Calculated properties

When the wet-etch step in which F⁻(aq) cleaves the Si-Si bond of SiF3-Si(SiH3)(GeH3)2 (cluster model of SiGe) (3 further explicit waters, etchant at 1 mol/L, associative path) is calculated with r²SCAN-D4/SMD//B3LYP-D4 (remark: this method missed its lab check), the G(first intermediate, adduct) − G(separated reactants) at 25 °C is -26.2 kJ/mol, the ΔG of TS2 vs. separated reactants (Si–O formation, 25 °C) is -2.2 kJ/mol, the G_rel of intermediate 2 (adduct, 25 °C, reference: reactants at infinite separation) is -16.5 kJ/mol, the Gibbs energy of the third transition state relative to the separated reactants (Si-Si breaks and H transfer, 25 °C) is 14.0 kJ/mol, the relative Gibbs energy of IM3 at 25 °C (bond broken, new group bound to the center, separated reactants = 0) is -6.9 kJ/mol and the Gibbs free energy change from the separated reactants to the product complex at 25 °C is -114.3 kJ/mol.